Computed values

formula & case & theory & remark & TS energy relative to separated reactants [eV] & transition-state energy relative to the adsorbed state [eV] & change in transition-state energy due to the inhibitor (inhibited − uninhibited, most favorable site on each) [eV] & reaction energy to the adsorbed products, relative to the separated reactants [eV] & net reaction energy with reactants and products at infinite separation [eV] \\
\hline
a-HfO₂ with an OH site density of 6.7 sites/nm² & reaction O-H* + HfCl4 → O-HfCl3* + HCl at a full inhibitor layer of butyl(dimethylamino)dimethylsilane (bound by SiMe2(nBu)(NMe2) + H* → SiC6H15* + C2H7N; 2.5 per nm²), less one molecule per cell,, A = 1.19 nm² per cell & HSE06-D3(BJ)//r2SCAN+rVV10 & not checked against measurements; one patch of a glass that a learned potential made & -0.66 & 1.08 & 1.10 & -0.81 & -0.66 \\